Computed values

Mn3FeCo4 (P4/mmm) by DFT-r2SCAN → lowest Γ-point phonon frequency excluding acoustic modes (imaginary reported as negative) 116.3 1/cm
C10H6Cl2N2S2 (P-1), at 2 GPa by r2SCAN+D3(BJ) → lowest Γ-point phonon frequency excluding acoustic modes (imaginary reported as negative) 67.45 1/cm
Tl2MnF6 (P-3m1) by DFT-r2SCAN → lowest Γ-point phonon frequency excluding acoustic modes (imaginary reported as negative) 39.26 1/cm
AgAlSTe (I2_12_12_1) by PET-OMat-S (machine-learned potential) → lowest Γ-point phonon frequency excluding acoustic modes (imaginary reported as negative) 18.51 1/cm
CaZn2S3 (C2/m) by PET-OMat-S (machine-learned potential) → lowest Γ-point phonon frequency excluding acoustic modes (imaginary reported as negative) -71.53 1/cm
In4AlP4Sb (Imm2) by GFN1-xTB (tight binding) → lowest Γ-point phonon frequency excluding acoustic modes (imaginary reported as negative) -30.96 1/cm
CoPtNi3Al3 (P4mm) by MACE-MPA-0 (machine-learned potential) → lowest Γ-point phonon frequency excluding acoustic modes (imaginary reported as negative) 83.64 1/cm
Sn2Zn3Se2Te3 (C2/m) by PET-OMAD-S (machine-learned potential) → lowest Γ-point phonon frequency excluding acoustic modes (imaginary reported as negative) -62.33 1/cm
Pb4CdS4Se (R3m) by MACE-MPA-0 (machine-learned potential) → lowest Γ-point phonon frequency excluding acoustic modes (imaginary reported as negative) 26.32 1/cm
BaNaNiF6 (C2) by MACE-MPA-0 (machine-learned potential) (remark: doubtful) → lowest Γ-point phonon frequency excluding acoustic modes (imaginary reported as negative) 22.38 1/cm
SiH8 (I-4m2), under an applied pressure of 2 GPa by DFT (LDA) → lowest Γ-point phonon frequency excluding acoustic modes (imaginary reported as negative) 107.6 1/cm
Pd6Te (R-3m) by PET-OMat-S (machine-learned potential) → lowest Γ-point phonon frequency excluding acoustic modes (imaginary reported as negative) 72.84 1/cm